Calculated properties

## adlayer of TiCp on Al-terminated Al3Ti(110), 1.87 nm² cell
RPBE//rev-vdW-DF2 results
remark: not checked against measurements; at best metastable in rev-vdW-DF2; a forced packing, past saturation
adlayer formation energy per adsorbate at 4.8/nm², with bulk Ti, gaseous CH₄ and gaseous H₂ as reference states: 6.71 eV